r2SCAN+rVV10 gives a single Co atom adsorbed on Ag(110) (remark: the adatom is metastable, as it's lower once it enters or rearranges the surface) a distance to the nearest Ag atom (at its lowest site) of 2.52 Å, a height above the clean surface's outermost atom (at its lowest site) of 1.02 Å, a Bader charge (at its lowest site) of 0.23 e and a magnitude of its Hirshfeld spin moment (at its lowest site) of 2.09 μB.